{"formula": "ordered HfS0.5Se0.5Te", "sg": "Cm, No. 8", "xc": "PBE+D3(BJ)", "avg. interlayer spacing [Å]": 6.484}
{"formula": "TaNbO2S2", "sg": "Cm", "xc": "PBE+D3(BJ)", "avg. interlayer spacing [Å]": 5.673}
{"formula": "TiSnS4", "sg": "P2/m, No. 10", "xc": "PBE+D3(BJ)", "avg. interlayer spacing [Å]": 5.587}
{"formula": "CoNiO4", "sg": "P2/m", "xc": "PBE+D3(BJ)", "avg. interlayer spacing [Å]": 4.384}
{"formula": "ordered Mg0.5Zn0.5Cl2", "sg": "P2/m, No. 10", "xc": "PBE+D3(BJ)", "avg. interlayer spacing [Å]": 5.819}
{"formula": "ordered ZrSe1.5S0.5", "sg": "Cm, No. 8", "xc": "PBE+D3(BJ)", "avg. interlayer spacing [Å]": 5.980}
{"formula": "Zr2HfSnTe8", "sg": "P2/m, No. 10", "xc": "PBE+D3(BJ)", "avg. interlayer spacing [Å]": 6.492}
{"formula": "TiSnS2Se2", "sg": "P2/m, No. 10", "xc": "PBE+D3(BJ)", "avg. interlayer spacing [Å]": 5.679}
{"formula": "ordered WSe1.5S0.5", "sg": "Cm, No. 8", "xc": "r²SCAN+D3(BJ)", "avg. interlayer spacing [Å]": 6.474}
{"formula": "ordered Zr0.5Ti0.5NCl", "sg": "P2/m, No. 10", "xc": "PBE+D3(BJ)", "avg. interlayer spacing [Å]": 9.084}
{"formula": "MoSSe", "sg": "Cm, No. 8", "xc": "r²SCAN+D3(BJ)", "avg. interlayer spacing [Å]": 6.347}
{"formula": "SbGaSe2Te", "sg": "Cm, No. 8", "xc": "PBE+D3(BJ)", "avg. interlayer spacing [Å]": 9.312}
{"formula": "Ti2Sn2MoSe10", "sg": "C2, No. 5", "xc": "rev-vdW-DF2", "avg. interlayer spacing [Å]": 5.902}
{"formula": "2H-WTe2", "sg": "P63/mmc, No. 194", "case": "ultrathin sheet, 3L", "xc": "rev-vdW-DF2", "remark": "doubtful", "avg. interlayer spacing [Å]": 7.045}
{"formula": "NbWS2Te2", "sg": "Cm, No. 8", "xc": "r²SCAN+D3(BJ)", "avg. interlayer spacing [Å]": 6.418}
{"formula": "HfSSe", "sg": "C2/m, No. 12", "xc": "r²SCAN+D3(BJ)", "avg. interlayer spacing [Å]": 6.093}